Calculations on K3NaTe4O10 in Pm, No. 6 with HSE06 yield a computed band gap of 3.39 eV.

With LDA, we obtain for WRu3 in Pmmn, No. 59 a computed band gap of 0.00 eV.